Calculated properties

DFT-r2SCAN run on SrCaMg5Ag in Pm finished: mean separation ⟨d⟩ between silver and its 6 closest neighbors = 2.973 angstrom, mean separation ⟨d⟩ between magnesium and its 6 closest neighbors = 3.139 angstrom